compound, symmetry, theory, remark, calculated energy band gap [eV]
Sr2GaO3Cl, P4/nmm, hybrid DFT (HSE06), -, 4.15
GaSbO3, Pcca, DFT (r2SCAN), -, 1.99
Na2BaPbBr6, R3, hybrid DFT (HSE06), -, 4.70
Rb3CoRh2Se6, C2/m, hybrid DFT (HSE06), -, 1.78
MgHgCd2S4, I-42m, hybrid DFT (HSE06), -, 2.21
Li2C2, Immm, hybrid DFT (HSE06), -, 4.73
ZrNiP2, Pnma, hybrid DFT (HSE06), -, 0.00
NaErO2, R-3m, hybrid DFT (HSE06), 4f levels left out, 5.88
SrNiIn5, P4/mmm, DFT (r2SCAN), -, 0.00
ScTiS3, C2/m, DFT (r2SCAN), -, 0.00
CrPHS, R3m, hybrid DFT (HSE06), -, 1.20
TlInGeCl6, P312, hybrid DFT (HSE06), -, 3.56
Y2FeSi4, Amm2, DFT (r2SCAN), -, 0.00
Sr3Sc2Ge3O12, Ia-3d, hybrid DFT (HSE06), -, 5.24
Ba3YRh2O9, P-3m1, hybrid DFT (HSE06), -, 0.51
Pb3SnTe4, P4/mmm, hybrid DFT (HSE06), -, 0.65